Computed values

When Na₂RbBO₃ [Pmmn] is calculated with r2SCAN+rVV10, the E_form is -1.96 eV per atom.

When Au₂LaLi [Fm-3m] is calculated with DFT (r2SCAN), the E_form is -0.69 eV per atom.

When potassium azide [P2/m] is calculated with DFT (r2SCAN), the E_form is -0.17 eV per atom. Measurements on KN3 (I4/mcm) find a formation enthalpy of -0.33 kcal/mol.

When Fe₂AgOF₅ [Pmma] is calculated with r2SCAN+U, the E_form is -2.12 eV per atom.

We ran r2SCAN+rVV10 on PbCl2-type europous chloride and found that its E_form is -2.84 eV per atom. Experiment gives EuCl2 (Pnma) a formation enthalpy of -824 kJ/mol (298 K).

When LiLaC₂N₄ [I4/mcm] is calculated with DFT (r2SCAN), the E_form is -0.85 eV per atom.

We ran DFT (PBE) on Sc₄YSi₃ [P-31m] and found that its E_form is -0.73 eV per atom.

When HTB-ferric fluoride is calculated with r2SCAN+U, the E_form is -2.62 eV per atom. In experiments on FeF3 (R-3c), the formation enthalpy is -1042 kJ/mol (298 K).

When OsW₃ScB₅ [Cmcm] (spin-paired calculation) is calculated with DFT (r2SCAN), the E_form is -0.46 eV per atom.

We ran DFT (r2SCAN) on Au₂Ac [P6/mmm] and found that its E_form is -0.92 eV per atom.

We ran r2SCAN+rVV10 on caesium thorate [P6₃/mcm] and found that its E_form is -2.78 eV per atom.

When FeMgGe [P4/nmm] (spin-paired calculation) is calculated with DFT (r2SCAN), the E_form is 0.01 eV per atom.

We ran r2SCAN+D4 on tellurium chloropentafluoride [P-1] and found that its E_form is -1.93 eV per atom.

When manganese selenogallate [I-42m] is calculated with DFT (r2SCAN), the E_form is -0.78 eV per atom.

We ran DFT (PBEsol) on Sn₂CdCa₃ [P4/mmm] and found that its E_form is -0.57 eV per atom.

When Mg2Ni3CoO6 [C2/m] is calculated with r2SCAN+U, the E_form is -1.84 eV per atom.